Calculated properties

| formula | case | functional | remark | calculated centre of gravity of the impurity band in the band gap above the top of the valence band [eV] | calculated onset of the in-gap impurity band (VBM set to zero) [eV] | calculated upper edge of the dopant-induced band in the gap with respect to the valence-band maximum [eV] | fractional occupation of the impurity band in the band gap [%] | O character of the in-gap impurity band [%] | weight on the first coordination shell of O of the impurity band (IB) within the bandgap [%] |
|---|---|---|---|---|---|---|---|---|---|
| O-doped SiGe (F-43m, 6.25% of Si sites substituted, 1.5×10²¹ cm⁻³) | ordered alloy, periodic array of neutral dopants, at the undoped r2SCAN lattice, site symmetry mm2, no spin-orbit coupling | TASK on r²SCAN geometries | not checked against measurements; the host is distorted throughout the cell; another form is close in energy, and other methods may prefer it | 0.74 | 0.47 | 1.10 | 0.0 | 6 | 49 |